| compound | space group | theory | calculated band gap [eV] |
|---|---|---|---|
| cubic K4Ta3NbO12 | Im-3m | HSE12 | 3.74 |